Computed values

## tetragonal Ga1 Mg1 Ni2 (#123)
DFT-PBEsol results
lowest optical phonon at the zone centre (negative if imaginary): 163.9 cm⁻¹
resistivity from phonons at 300 K (in the basal plane): 7.494 μΩ cm
resistivity from phonons at 300 K (along c): 9.741 μΩ cm
electron-phonon coupling constant λ: 0.316
electrons' mean free path at 300 K: 12.92 nm

## Al2S3 (Pbcn)
DFT-HSE06 results
lowest optical phonon at the zone centre (negative if imaginary): 124.7 cm⁻¹